crystal  space group  functional  result
Li4BaSe3  R-3m  HSE  calculated least direct gap 3.59 eV
CaGe3Se4  R3m  B3LYP  calculated least direct gap 2.18 eV; density 4.24 g/cm³